First-principles data

According to RPBE, a (10-11) slab of RuB2 (R-3m, rhombohedral) (slab: large) has a H2O adsorption energy (RPBE) of -0.38 eV, a NH3 adsorption energy (RPBE) of -1.20 eV and an E_ads(H2O) − E_ads(NH3) (RPBE) of 0.82 eV. At the RPBE level, a (013) slab of LiCu5Pt6O12 (P2/m, monoclinic) (slab: large) shows a H2O adsorption energy (RPBE) of -0.86 eV, a NH3 adsorption energy (RPBE) of -1.57 eV and an E_ads(H2O) − E_ads(NH3) (RPBE) of 0.71 eV.